Simulation summary

Task: estimate the r2SCAN with half a core hole result for an O atom (neighbours Zn at 1.93 Å (which has 3 O), In at 2.11 Å (5 O), In at 2.14 Å (5 O); 3.42 Å from the defect) at an O vacancy (charge +2; the missing O was bonded to 2 Ga and 1 Zn; nearest metals Ga at 2.2 Å, Zn at 2.3 Å, Ga at 2.6 Å, Zn at 3.0 Å and Ga at 3.3 Å) in low-density a-InGaZnO4 model with ρ = 5.24 g·cm⁻³ (1 eV broadening, energy scale calibrated to ZnO's measured peak) (remark: not checked against measurements; a learned potential made the glass; the structure isn't a minimum in HSE06; includes a lasting rearrangement of the glass).
Answer: O K-edge absorption intensity at the top of peak 1 of 4 (as a cross section) 0.87 Mb, absolute height of the 2nd of 4 peaks in the oxygen K-edge absorption spectrum 0.69 Mb, peak absorption cross section σ_peak at the oxygen K edge (3rd peak out of 4) 0.79 Mb and σ_peak (O K-edge, peak 4 of 4) 0.70 Mb

Task: estimate the r2SCAN with half a core hole result for an O atom (neighbours In at 2.12 Å (which has 5 O), In at 2.19 Å (4 O), In at 2.33 Å (5 O), Zn at 2.37 Å (4 O); 2.43 Å from the defect) at an O vacancy (charge +2; the missing O was bonded to 3 In; nearest metals In at 2.3 Å, In at 2.5 Å, In at 2.8 Å, In at 3.2 Å and In at 3.2 Å) in amorphous In-Zn oxide (In:Zn = 5:1) (1 eV broadening, energy scale calibrated to ZnO's measured peak) (remark: not checked against measurements; a learned potential made the glass).
Answer: O K-edge absorption intensity at the top of peak 1 of 2 (as a cross section) 1.27 Mb and absolute height of the 2nd of 2 peaks in the oxygen K-edge absorption spectrum 0.48 Mb

Q: What does LAK with a full core hole on r2SCAN geometries give for an O atom (neighbours Ga at 1.92 Å (which has 4 O), Ga at 1.95 Å (4 O), Ga at 1.98 Å (4 O), Zn at 2.22 Å (4 O)) in amorphous gallium-zinc oxide (1:1 Ga:Zn) (defect-free, quenched sample 5, 1 eV broadening, energy scale calibrated to ZnO's measured peak) (remark: not checked against measurements; a learned potential made the glass)?
A: The O K-edge peak absorption cross section (single peak) is 1.64 Mb.

Q: What does r2SCAN with half a core hole give for an O atom (neighbours Zn at 1.97 Å (which has 4 O), Zn at 2.07 Å (5 O), In at 2.13 Å (6 O), In at 2.29 Å (6 O)) in amorphous mixed oxide of indium, gallium and zinc in the atomic proportions 1:1:2 (defect-free, quenched sample 8, 1 eV broadening, energy scale calibrated to ZnO's measured peak) (remark: not checked against measurements; a learned potential made the glass)?
A: The O K-edge absorption intensity at the top of peak 1 of 3 (as a cross section) is 1.15 Mb, the absolute height of the 2nd of 3 peaks in the oxygen K-edge absorption spectrum is 0.95 Mb and the peak absorption cross section σ_peak at the oxygen K edge (3rd peak out of 3) is 0.44 Mb.

Task: estimate the r2SCAN with half a core hole result for an O atom (neighbours Zn at 2.02 Å (which has 5 O), In at 2.18 Å (6 O), In at 2.25 Å (6 O), In at 2.25 Å (6 O)) in amorphous mixed oxide of indium, gallium and zinc in the atomic proportions 3:1:1 (defect-free, quenched sample 7, 1 eV broadening, energy scale calibrated to ZnO's measured peak) (remark: not checked against measurements; a learned potential made the glass).
Answer: O K-edge absorption intensity at the top of peak 1 of 2 (as a cross section) 1.49 Mb and absolute height of the 2nd of 2 peaks in the oxygen K-edge absorption spectrum 1.00 Mb

Task: estimate the LAK with a full core hole on r2SCAN geometries result for an O atom (neighbours In at 2.09 Å (which has 4 O), In at 2.15 Å (6 O), In at 2.16 Å (3 O); 2.3 Å from the defect) at an O vacancy (charge 0; the missing O was bonded to 2 In and 2 Zn; nearest metals In at 1.7 Å, Zn at 2.2 Å, In at 2.4 Å, Zn at 2.6 Å and Zn at 3.3 Å) in amorphous In-Zn oxide (In:Zn = 2:1) (1 eV broadening, energy scale calibrated to ZnO's measured peak) (remark: not checked against measurements; a learned potential made the glass).
Answer: O K-edge absorption intensity at the top of peak 1 of 3 (as a cross section) 1.08 Mb, absolute height of the 2nd of 3 peaks in the oxygen K-edge absorption spectrum 0.56 Mb and peak absorption cross section σ_peak at the oxygen K edge (3rd peak out of 3) 0.50 Mb

Task: estimate the r2SCAN with a full core hole result for an O atom (neighbours Ga at 1.83 Å (which has 4 O), Ga at 1.88 Å (5 O), Ga at 2.03 Å (5 O)) in a-Ga2O3 (defect-free, quenched sample 5, 1 eV broadening, energy scale calibrated to ZnO's measured peak) (remark: not checked against measurements; a learned potential made the glass).
Answer: O K-edge absorption intensity at the top of peak 1 of 3 (as a cross section) 1.05 Mb, absolute height of the 2nd of 3 peaks in the oxygen K-edge absorption spectrum 0.82 Mb and peak absorption cross section σ_peak at the oxygen K edge (3rd peak out of 3) 0.44 Mb

Q: What does r2SCAN with half a core hole give for an O atom (neighbours Ga at 1.85 Å (which has 4 O), In at 2.10 Å (6 O), In at 2.12 Å (5 O)) in amorphous mixed oxide of indium, gallium and zinc in the atomic proportions 2:3:1 (defect-free, quenched sample 4, 1 eV broadening, energy scale calibrated to ZnO's measured peak) (remark: not checked against measurements; a learned potential made the glass)?
A: The O K-edge absorption intensity at the top of peak 1 of 3 (as a cross section) is 0.71 Mb, the absolute height of the 2nd of 3 peaks in the oxygen K-edge absorption spectrum is 1.01 Mb and the peak absorption cross section σ_peak at the oxygen K edge (3rd peak out of 3) is 0.41 Mb.

Q: What does r2SCAN with half a core hole give for an O atom (neighbours In at 2.05 Å (which has 4 O), In at 2.15 Å (5 O), In at 2.27 Å (5 O); 2.35 Å from the defect) at an O vacancy (charge +2; the missing O was bonded to 2 In and 2 Zn; nearest metals Zn at 2.2 Å, In at 2.5 Å, Zn at 2.6 Å, In at 2.6 Å and Zn at 3.3 Å) in amorphous In-Zn oxide (In:Zn = 1:2) (1 eV broadening, energy scale calibrated to ZnO's measured peak) (remark: not checked against measurements; a learned potential made the glass)?
A: The O K-edge absorption intensity at the top of peak 1 of 3 (as a cross section) is 1.09 Mb, the absolute height of the 2nd of 3 peaks in the oxygen K-edge absorption spectrum is 0.74 Mb and the peak absorption cross section σ_peak at the oxygen K edge (3rd peak out of 3) is 1.00 Mb.

Q: What does r2SCAN with a full core hole give for an O atom (neighbours Ga at 1.82 Å (which has 4 O), Ga at 1.84 Å (4 O), Zn at 2.00 Å (3 O)) in amorphous gallium-zinc oxide (5:1 Ga:Zn) (defect-free, quenched sample 6, 1 eV broadening, energy scale calibrated to ZnO's measured peak) (remark: not checked against measurements; a learned potential made the glass)?
A: The O K-edge absorption intensity at the top of peak 1 of 4 (as a cross section) is 1.33 Mb, the absolute height of the 2nd of 4 peaks in the oxygen K-edge absorption spectrum is 1.04 Mb, the peak absorption cross section σ_peak at the oxygen K edge (3rd peak out of 4) is 0.50 Mb and the σ_peak (O K-edge, peak 4 of 4) is 0.31 Mb.

Q: What does LAK with a full core hole on r2SCAN geometries give for an O atom (neighbours Ga at 1.88 Å (which has 5 O), Zn at 1.98 Å (6 O), Ga at 1.99 Å (5 O), Zn at 2.13 Å (5 O)) in amorphous Ga-Zn oxide (Ga:Zn = 2:1) (defect-free, quenched sample 3, 1 eV broadening, energy scale calibrated to ZnO's measured peak) (remark: not checked against measurements; a learned potential made the glass)?
A: The O K-edge absorption intensity at the top of peak 1 of 3 (as a cross section) is 1.08 Mb, the absolute height of the 2nd of 3 peaks in the oxygen K-edge absorption spectrum is 0.99 Mb and the peak absorption cross section σ_peak at the oxygen K edge (3rd peak out of 3) is 0.31 Mb.

Q: What does r2SCAN with a full core hole give for an O atom (neighbours Zn at 2.02 Å (which has 5 O), Ga at 2.07 Å (5 O), In at 2.15 Å (5 O), In at 2.25 Å (6 O)) in amorphous In-Ga-Zn oxide (In:Ga:Zn = 2:1:3) (defect-free, quenched sample 2, 1 eV broadening, energy scale calibrated to ZnO's measured peak) (remark: not checked against measurements; a learned potential made the glass)?
A: The O K-edge absorption intensity at the top of peak 1 of 3 (as a cross section) is 0.89 Mb, the absolute height of the 2nd of 3 peaks in the oxygen K-edge absorption spectrum is 0.90 Mb and the peak absorption cross section σ_peak at the oxygen K edge (3rd peak out of 3) is 0.63 Mb.

Task: estimate the r2SCAN with half a core hole result for an O atom (neighbours Ga at 1.83 Å (which has 4 O), Ga at 1.84 Å (4 O), Zn at 2.13 Å (4 O); 3.5 Å from the defect) at an O vacancy (charge +2; the missing O was bonded to 1 Ga and 2 Zn; nearest metals Ga at 1.9 Å, Zn at 2.6 Å, Zn at 3.0 Å, Ga at 3.0 Å and Zn at 3.6 Å) in amorphous gallium-zinc oxide (1:2 Ga:Zn) (1 eV broadening, energy scale calibrated to ZnO's measured peak) (remark: not checked against measurements; a learned potential made the glass).
Answer: O K-edge absorption intensity at the top of peak 1 of 2 (as a cross section) 1.19 Mb and absolute height of the 2nd of 2 peaks in the oxygen K-edge absorption spectrum 0.68 Mb

Task: estimate the LAK with a full core hole on r2SCAN geometries result for an O atom (of a hydroxyl; neighbours Ga at 1.87 Å (which has 4 O), In at 2.24 Å (6 O), Zn at 2.49 Å (4 O); H at 0.973 Å; 0.97 Å from the defect) at interstitial H (charge +1; as a hydroxyl; nearest metals Ga at 2.3 Å, Ga at 2.6 Å, In at 2.7 Å, Zn at 3.0 Å and Ga at 3.2 Å) in amorphous mixed oxide of indium, gallium and zinc in the atomic proportions 1:4:1 (1 eV broadening, energy scale calibrated to ZnO's measured peak) (remark: not checked against measurements; a learned potential made the glass).
Answer: O K-edge absorption intensity at the top of peak 1 of 2 (as a cross section) 1.63 Mb and absolute height of the 2nd of 2 peaks in the oxygen K-edge absorption spectrum 0.91 Mb

Task: estimate the LAK with a full core hole on r2SCAN geometries result for an O atom (neighbours Ga at 1.91 Å (which has 4 O), Zn at 1.92 Å (4 O), Zn at 1.97 Å (3 O), Zn at 2.06 Å (3 O); 2.77 Å from the defect) at an O vacancy (charge 0; the missing O was bonded to 4 Zn; nearest metals Zn at 1.6 Å, Zn at 1.7 Å, Zn at 1.7 Å, Zn at 1.9 Å and Zn at 3.7 Å) in amorphous gallium-zinc oxide (1:5 Ga:Zn) (1 eV broadening, energy scale calibrated to ZnO's measured peak) (remark: not checked against measurements; a learned potential made the glass).
Answer: O K-edge absorption intensity at the top of peak 1 of 2 (as a cross section) 1.14 Mb and absolute height of the 2nd of 2 peaks in the oxygen K-edge absorption spectrum 0.50 Mb

Q: What does LAK with a full core hole on r2SCAN geometries give for an O atom (neighbours In at 2.08 Å (which has 5 O), In at 2.12 Å (3 O), In at 2.15 Å (6 O); 2.79 Å from the defect) at an O vacancy (charge 0; the missing O was bonded to 3 In; nearest metals In at 1.8 Å, In at 2.0 Å, In at 2.6 Å, In at 3.5 Å and In at 3.8 Å) in a-In2O3 (1 eV broadening, energy scale calibrated to ZnO's measured peak) (remark: not checked against measurements; a learned potential made the glass; the structure isn't a minimum in HSE06)?
A: The O K-edge absorption intensity at the top of peak 1 of 2 (as a cross section) is 0.79 Mb and the absolute height of the 2nd of 2 peaks in the oxygen K-edge absorption spectrum is 0.69 Mb.

Q: What does r2SCAN with a full core hole give for an O atom (neighbours Ga at 1.95 Å (which has 5 O), In at 2.14 Å (5 O), In at 2.16 Å (6 O), In at 2.20 Å (6 O)) in amorphous mixed oxide of indium, gallium and zinc in the atomic proportions 4:1:1 (defect-free, quenched sample 5, 1 eV broadening, energy scale calibrated to ZnO's measured peak) (remark: not checked against measurements; a learned potential made the glass)?
A: The O K-edge absorption intensity at the top of peak 1 of 2 (as a cross section) is 1.06 Mb and the absolute height of the 2nd of 2 peaks in the oxygen K-edge absorption spectrum is 0.93 Mb.

Q: What does LAK with a full core hole on r2SCAN geometries give for the mean spectrum of 8 random O atoms in amorphous mixed oxide of indium, gallium and zinc in the atomic proportions 3:1:2 (defect-free, quenched sample 7, 1 eV broadening, energy scale calibrated to ZnO's measured peak) (remark: not checked against measurements; a learned potential made the glass)?
A: The O K-edge absorption intensity at the top of peak 1 of 2 (as a cross section) is 0.92 Mb and the absolute height of the 2nd of 2 peaks in the oxygen K-edge absorption spectrum is 0.75 Mb.

Q: What does r2SCAN with half a core hole give for an O atom (of a hydroxyl; neighbours Zn at 1.96 Å (which has 4 O), Zn at 2.00 Å (4 O), Zn at 2.21 Å (4 O); H at 0.979 Å; 0.98 Å from the defect) at interstitial H (charge +1; as a hydroxyl; nearest metals Zn at 2.4 Å, Zn at 2.4 Å, Zn at 2.6 Å, Ga at 2.8 Å and Zn at 2.8 Å) in amorphous mixed oxide of indium, gallium and zinc in the atomic proportions 1:3:6 (1 eV broadening, energy scale calibrated to ZnO's measured peak) (remark: not checked against measurements; a learned potential made the glass; includes a lasting rearrangement of the glass)?
A: The O K-edge absorption intensity at the top of peak 1 of 2 (as a cross section) is 1.36 Mb and the absolute height of the 2nd of 2 peaks in the oxygen K-edge absorption spectrum is 1.27 Mb.

Q: What does r2SCAN with a full core hole give for an O atom (neighbours Ga at 1.84 Å (which has 4 O), Ga at 1.90 Å (5 O), Ga at 1.98 Å (6 O)) in amorphous indium-gallium oxide (1:5 In:Ga) (defect-free, quenched sample 1, 1 eV broadening, energy scale calibrated to ZnO's measured peak) (remark: not checked against measurements; a learned potential made the glass)?
A: The O K-edge absorption intensity at the top of peak 1 of 3 (as a cross section) is 0.96 Mb, the absolute height of the 2nd of 3 peaks in the oxygen K-edge absorption spectrum is 0.79 Mb and the peak absorption cross section σ_peak at the oxygen K edge (3rd peak out of 3) is 0.81 Mb.

Task: estimate the r2SCAN with half a core hole result for an O atom (neighbours Zn at 1.97 Å (which has 5 O), Zn at 2.01 Å (4 O), Zn at 2.07 Å (4 O), In at 2.17 Å (6 O)) in amorphous In-Zn oxide (In:Zn = 1:3) (defect-free, quenched sample 7, 1 eV broadening, energy scale calibrated to ZnO's measured peak) (remark: not checked against measurements; a learned potential made the glass).
Answer: O K-edge absorption intensity at the top of peak 1 of 2 (as a cross section) 0.85 Mb and absolute height of the 2nd of 2 peaks in the oxygen K-edge absorption spectrum 1.05 Mb

Task: estimate the r2SCAN with a full core hole result for an O atom (neighbours Zn at 1.92 Å (which has 4 O), In at 2.16 Å (6 O), In at 2.26 Å (5 O), In at 2.28 Å (6 O)) in amorphous indium-zinc oxide (1:1 In:Zn) (defect-free, quenched sample 7, 1 eV broadening, energy scale calibrated to ZnO's measured peak) (remark: not checked against measurements; a learned potential made the glass).
Answer: O K-edge absorption intensity at the top of peak 1 of 3 (as a cross section) 1.20 Mb, absolute height of the 2nd of 3 peaks in the oxygen K-edge absorption spectrum 0.66 Mb and peak absorption cross section σ_peak at the oxygen K edge (3rd peak out of 3) 0.40 Mb

Task: estimate the LAK with a full core hole on r2SCAN geometries result for an O atom (neighbours Ga at 1.89 Å (which has 5 O), Ga at 1.89 Å (4 O), In at 2.10 Å (5 O)) in amorphous indium-gallium oxide (1:1 In:Ga) (defect-free, quenched sample 6, 1 eV broadening, energy scale calibrated to ZnO's measured peak) (remark: not checked against measurements; a learned potential made the glass).
Answer: O K-edge absorption intensity at the top of peak 1 of 2 (as a cross section) 1.03 Mb and absolute height of the 2nd of 2 peaks in the oxygen K-edge absorption spectrum 0.87 Mb

Task: estimate the LAK with a full core hole on r2SCAN geometries result for an O atom (neighbours Ga at 1.83 Å (which has 4 O), Ga at 1.87 Å (5 O), In at 2.16 Å (6 O)) in amorphous indium-gallium oxide (1:2 In:Ga) (defect-free, quenched sample 5, 1 eV broadening, energy scale calibrated to ZnO's measured peak) (remark: not checked against measurements; a learned potential made the glass).
Answer: O K-edge absorption intensity at the top of peak 1 of 2 (as a cross section) 1.22 Mb and absolute height of the 2nd of 2 peaks in the oxygen K-edge absorption spectrum 0.62 Mb

Task: estimate the r2SCAN with a full core hole result for an O atom (neighbours Zn at 1.91 Å (which has 4 O), Ga at 1.94 Å (5 O), Ga at 1.97 Å (5 O), Zn at 2.25 Å (5 O)) in amorphous mixed oxide of indium, gallium and zinc in the atomic proportions 2:1:2 (defect-free, quenched sample 6, 1 eV broadening, energy scale calibrated to ZnO's measured peak) (remark: not checked against measurements; a learned potential made the glass).
Answer: O K-edge absorption intensity at the top of peak 1 of 2 (as a cross section) 1.19 Mb and absolute height of the 2nd of 2 peaks in the oxygen K-edge absorption spectrum 0.89 Mb

Q: What does r2SCAN with a full core hole give for an O atom (neighbours Ga at 1.82 Å (which has 5 O), Zn at 1.94 Å (4 O), In at 2.10 Å (6 O)) in amorphous mixed oxide of indium, gallium and zinc in the atomic proportions 5:1:6 (defect-free, quenched sample 6, 1 eV broadening, energy scale calibrated to ZnO's measured peak) (remark: not checked against measurements; a learned potential made the glass)?
A: The O K-edge absorption intensity at the top of peak 1 of 2 (as a cross section) is 1.03 Mb and the absolute height of the 2nd of 2 peaks in the oxygen K-edge absorption spectrum is 0.70 Mb.